DFT results

BiK₂O₆Ta (space group P4/mmm, tetragonal), at 10 gigapascals | SevenNet-0 (machine-learned potential) | V/N 13.3 Å³ per atom